Simulation summary

[DFT-PBEsol] GeO3Ti (space group R-3, rhombohedral): maximum zone-centre phonon frequency ω_max of the modelled cell = 675.0 cm⁻¹
[DFT-PBEsol] HfGeSi4N8 (space group Pm): directionally averaged hole effective mass (harmonic mean) = 1.245 m₀